compound & symmetry & system & theory & AIMD crystal volume at 1300 K [Å^3/atom] \\
\hline
Ta₂Te₂O₁₁ & C2/c, monoclinic & temperature: 1300, phases: crystal & r2SCAN meta-GGA & 12.17 \\
aluminum titanate & P2/m, monoclinic & temperature: 1300, phases: crystal & r2SCAN meta-GGA & 10.60 \\